DFT results

formula & system & theory & result \\
\hline
gaseous GeCl2(OEt) & name: dichloro(ethoxo)germanium & ωB97M-V//ωB97X-D3(BJ) & contribution of chlorine 3p atomic orbitals to the molecular orbital that loses an electron on vertical ionization 30 %; contribution of germanium 4s atomic orbitals to the molecular orbital that loses an electron on vertical ionization 24 %; contribution of germanium 4p atomic orbitals to the molecular orbital that loses an electron on vertical ionization 24 %; contribution of oxygen 2p atomic orbitals to the molecular orbital that loses an electron on vertical ionization 15 %; proportion of the orbital losing an electron on vertical ionization that is not described by the free atoms' occupied shells 4 %; root-mean-square orbital radius r$_{rms}$ of the electron removed by vertical ionization 2.0 Å \\
gaseous SnCl4(NCMe) & name: (acetonitrile)tetrachlorotin & ωB97M-V//ωB97X-D3(BJ) & contribution of chlorine 3p atomic orbitals to the molecular orbital that loses an electron on vertical ionization 99 %; root-mean-square orbital radius r$_{rms}$ of the electron removed by vertical ionization 1.9 Å \\
gaseous TiCl3(OCH2CF3) & name: trichloro(2,2,2-trifluoroethoxo)titanium & ωB97M-V//ωB97X-D3(BJ) & contribution of chlorine 3p atomic orbitals to the molecular orbital that loses an electron on vertical ionization 100 %; root-mean-square orbital radius r$_{rms}$ of the electron removed by vertical ionization 2.3 Å \\
gaseous SnCl3(OH) & name: trichloro(hydroxo)tin & ωB97M-V//ωB97X-D3(BJ) & contribution of chlorine 3p atomic orbitals to the molecular orbital that loses an electron on vertical ionization 98 %; root-mean-square orbital radius r$_{rms}$ of the electron removed by vertical ionization 2.2 Å \\
gaseous HfCl3(OCH2CF3) & name: trichloro(2,2,2-trifluoroethoxo)hafnium & ωB97M-V//ωB97X-D3(BJ) & contribution of chlorine 3p atomic orbitals to the molecular orbital that loses an electron on vertical ionization 49 %; contribution of oxygen 2p atomic orbitals to the molecular orbital that loses an electron on vertical ionization 39 %; contribution of hydrogen 1s atomic orbitals to the molecular orbital that loses an electron on vertical ionization 7 %; root-mean-square orbital radius r$_{rms}$ of the electron removed by vertical ionization 2.4 Å \\
gaseous SnH2Cl2 & name: dichlorodihydridotin & ωB97M-V//ωB97X-D3(BJ) & contribution of chlorine 3p atomic orbitals to the molecular orbital that loses an electron on vertical ionization 69 %; contribution of hydrogen 1s atomic orbitals to the molecular orbital that loses an electron on vertical ionization 27 %; root-mean-square orbital radius r$_{rms}$ of the electron removed by vertical ionization 2.2 Å \\
gaseous SiFCl3 & name: trichlorofluorosilane & ωB97M-V//ωB97X-D3(BJ) & contribution of chlorine 3p atomic orbitals to the molecular orbital that loses an electron on vertical ionization 100 %; root-mean-square orbital radius r$_{rms}$ of the electron removed by vertical ionization 2.2 Å \\
gaseous BCl2(NCO) & name: dichloro(isocyanato)borane & ωB97M-V//ωB97X-D3(BJ) & contribution of chlorine 3p atomic orbitals to the molecular orbital that loses an electron on vertical ionization 61 %; contribution of nitrogen 2p atomic orbitals to the molecular orbital that loses an electron on vertical ionization 25 %; contribution of oxygen 2p atomic orbitals to the molecular orbital that loses an electron on vertical ionization 11 %; root-mean-square orbital radius r$_{rms}$ of the electron removed by vertical ionization 2.2 Å \\
gaseous WCl5(NCO) & name: pentachloro(isocyanato)tungsten & ωB97M-V//ωB97X-D3(BJ) & contribution of chlorine 3p atomic orbitals to the molecular orbital that loses an electron on vertical ionization 100 %; root-mean-square orbital radius r$_{rms}$ of the electron removed by vertical ionization 2.3 Å \\
gaseous LuCl3 & name: lutetium trichloride & ωB97M-V//ωB97X-D3(BJ) & contribution of chlorine 3p atomic orbitals to the molecular orbital that loses an electron on vertical ionization 99 %; root-mean-square orbital radius r$_{rms}$ of the electron removed by vertical ionization 2.6 Å \\
gaseous BMeCl2 & name: dichloro(methyl)borane & ωB97M-V//ωB97X-D3(BJ) & contribution of chlorine 3p atomic orbitals to the molecular orbital that loses an electron on vertical ionization 97 %; root-mean-square orbital radius r$_{rms}$ of the electron removed by vertical ionization 1.9 Å \\
gaseous [LiCl]2 & name: lithium chloride dimer & ωB97M-V//ωB97X-D3(BJ) & contribution of chlorine 3p atomic orbitals to the molecular orbital that loses an electron on vertical ionization 100 %; root-mean-square orbital radius r$_{rms}$ of the electron removed by vertical ionization 2.1 Å \\